First-principles data

Compound; Symmetry; Theory; Result
Ag3SbCl2F6; C2/m; r²SCAN; ΔHf -1.69 eV per atom
InMgTbCl6; P-31c, trigonal; r²SCAN+rVV10; ΔHf -2.14 eV per atom
YMg2Pt2; I4/mmm; r²SCAN; "Bader volume averaged over Y sites 15.9 Å³; Bader volume averaged over Mg sites 6.2 Å³; Bader volume averaged over Pt sites 35.5 Å³"
Pd15Mg4Y; P4/mmm, tetragonal; r²SCAN; "closest Mg–Pd contact distance 2.76 Å; shortest Pd–Pd bond length 2.76 Å; closest Y–Pd contact distance 2.83 Å"
Ga4CuPd3Ca2; P-4m2, tetragonal; r²SCAN; V/N 18.6 Å³ per atom
RbCu2(CN)3·H2O; P21/c; r²SCAN+rVV10 shifted to the HSE06 gap; "refractive index at 589 nm at 39° to the c axis 1.72; index of refraction at 35° to the a-axis for a wavelength of 589 nm 1.90; index of refraction along b at a wavelength of 589 nm 1.96"
Zr2MgScO; P4/mmm, tetragonal; r²SCAN; DOS at the Fermi level 0.55 per eV per atom
EuRbTe2O8; C2/c, monoclinic; r²SCAN; "Bader volume averaged over Rb sites 22.7 Å³; Bader volume averaged over Eu sites 15.0 Å³; Bader volume averaged over Te sites 8.8 Å³; Bader volume averaged over O sites 13.6 Å³"
YNiZn2; Cmcm; r²SCAN; "plasma frequency 4.34 eV; rms Fermi velocity ⟨v_F²⟩^(1/2) 4.95 ×10⁵ m/s; product of electrical resistivity ρ and carrier mean free path λ 13.7 ×10⁻¹⁶ Ω m²; minimum plasma frequency 3.43 eV; plasma frequency along the direction where it is highest 5.03 eV; electrical resistivity times electron mean free path (ρ·λ) for transport along the best axis 10.3 ×10⁻¹⁶ Ω m²"
Ba6Au3N2; I4/mmm; r²SCAN; "real permittivity ε′ at 633 nm 1.4; Im(ε) at 633 nm 4.6"
OsLaO5; C2/c, monoclinic; r²SCAN; "conduction-band effective mass along the bc-plane normal 1.3 mₑ; electron effective mass along the b axis 2.9 mₑ; effective electron mass in the c direction 5.7 mₑ"
LiCu2Sn; P63/mmc; r²SCAN; ⟨ε2^inter⟩ (800–2500 nm) 9.5